compound; functional; result
Pr(0001) [P63/mmc]/GaN(111)A [F-43m] interface; r²SCAN+rVV10; "minimum interfacial distance 2.35 angstrom; interface dipole potential step ΔV -0.32 eV"
P21/c Co2Al9(001) on F-43m SiC(100); r²SCAN+rVV10; minimum interfacial distance 2.00 angstrom
Mo2C(010) [Pbcn]/Li3Sb(111) [Fm-3m] interface; r²SCAN+rVV10; "minimum interfacial distance 1.93 angstrom; interface dipole potential step ΔV 1.42 eV"
Pd2Si(10-10) [P-62m]/GaAs(110) [F-43m] interface; r²SCAN+rVV10; "minimum interfacial distance 2.46 angstrom; interface dipole potential step ΔV 0.05 eV"
Ir2Si(100) [Pnma]/GaAs(100) [F-43m] interface; r²SCAN+rVV10; minimum interfacial distance 2.41 angstrom
BaZnOS(010) [Cmcm]/Si3Ge(110) [P-4m2] [diamond structure (100)] interface; r²SCAN+rVV10; "minimum interfacial distance 3.02 angstrom; interface dipole potential step ΔV 0.07 eV"
Im-3m Fe(110) on R3c BiFeO3(11-20); r²SCAN+rVV10; "minimum interfacial distance 1.91 angstrom; interface dipole potential step ΔV 1.19 eV"
ZnP2(001) [P43212]/BN(100) [F-43m] interface; r²SCAN+rVV10; minimum interfacial distance 1.99 angstrom